DFT results

Cu3Si [I4/mmm] was studied in vdW-DF-cx, where its volume per atom equals 12 Å3/atom. TiSnSe4 [C2/m] (+1.2% (100) biaxial strain) was studied in rVV10, where its volume per atom equals 25 Å3/atom.